{"formula": "Sr2PbF6", "sg": "Immm", "xc": "AM05", "calculated band gap [eV]": 4.99}
{"formula": "yttrium gallium selenide (Y3GaSe2)", "sg": "Immm", "case": "(010) facet, t_film = 11.5 Å", "xc": "GGA-PBEsol", "calculated band gap [eV]": 0.00}
{"formula": "TaSn2", "sg": "P6222", "case": "(0001) surface, 12.3 Å film", "xc": "r2SCAN meta-GGA", "calculated band gap [eV]": 0.00}
{"formula": "AuSnBi", "sg": "P3m1", "xc": "r2SCAN meta-GGA", "calculated band gap [eV]": 0.00}
{"formula": "Cs2PdH6", "sg": "Fm-3m", "xc": "DD-PBE0", "calculated band gap [eV]": 6.01}
{"formula": "Ir3Ni", "sg": "P4/mmm", "case": "(110) surface, 3.8 Å film", "xc": "HSE06 hybrid DFT", "calculated band gap [eV]": 0.00}
{"formula": "niobium oxide (Nb2O5)", "sg": "C2/m", "xc": "HSE06 hybrid DFT", "calculated band gap [eV]": 4.13, "experiment": "Nb2O5 (phase not stated): band gap = 3.4 eV (approximate)"}
{"formula": "yttrium gold silicide (Y2AuSi2)", "sg": "P4/mbm", "case": "(100) facet, t_film = 10.2 Å", "xc": "HSE06 hybrid DFT", "calculated band gap [eV]": 0.00}
{"formula": "Na5HF4", "sg": "C2/m", "xc": "HSE06 hybrid DFT", "calculated band gap [eV]": 5.79}
{"formula": "iron aluminum boride (Fe3Al2B2)", "sg": "Cmmm", "case": "(110) facet, t_film = 5.7 Å", "xc": "HISS", "calculated band gap [eV]": 0.00}
{"formula": "(010)-oriented BaAsF surface", "sg": "C2/m", "case": "t_film = 4.5 Å", "xc": "HSE06 hybrid DFT", "remark": "doubtful", "calculated band gap [eV]": 0.29}
{"formula": "sodium magnesium indium selenide (NaMg2InSe4)", "sg": "Ama2", "xc": "B3PW91", "calculated band gap [eV]": 2.36}
{"formula": "hafnium cobalt germanide (HfCoGe)", "sg": "Pnma", "case": "(001) facet, t_film = 10.7 Å", "xc": "HSE06 hybrid DFT", "calculated band gap [eV]": 0.00}
{"formula": "ruthenium bismuth antimonide (RuBiSb)", "sg": "P2_1/c", "case": "(010) facet, t_film = 6.8 Å", "xc": "SCAN+rVV10", "remark": "doubtful: the gap is so narrow that the bands may be crossed or inverted", "calculated band gap [eV]": 0.03}
{"formula": "Ti5AlSb2", "sg": "I4/mcm", "case": "(101) surface, 4.6 Å film", "xc": "r2SCAN meta-GGA", "calculated band gap [eV]": 0.00}
{"formula": "V5Mo2", "case": "(100) film, about 9 Å thick ({332} on the underlying cubic axes), with Ta for the outermost V", "xc": "HISS", "calculated band gap [eV]": 0.00}